Within GW (G0W0 from PBE), cubic BAs (biaxially strained by +1.2% in the (110) plane) is found to have a calculated E$_{g}$^dir of 3.850 eV. Experiment gives unstrained BAs (F-43m) a smallest direct gap of 4.12 eV (298 K, ellipsometry). Within HSE03, ScGaAlN$_{3}$ (P3m1, no. 156) (in the ScInAlN$_{3}$ lattice) is found to have a calculated E$_{g}$^dir of 2.963 eV.